DFT results

DLPNO-CCSD(T)/CBS//B3LYP-D4 plus ωB97M-V/SMD solvation gives the cleavage of the Si–O bond by aqueous HF₂⁻ in the SiF₃-OSi(OH)₃ cluster model of SiO₂ (3 extra explicit H2O, [etchant] = 1 M, associative pathway) (remark: this method missed its lab check) a TS4 Gibbs energy ΔG referenced to the separate reactants at 25 °C (Si–O bond rupture) of -25.6 kJ mol⁻¹ and a Gibbs free energy of the product complex relative to the separated reactants at 25 °C of -49.6 kJ mol⁻¹.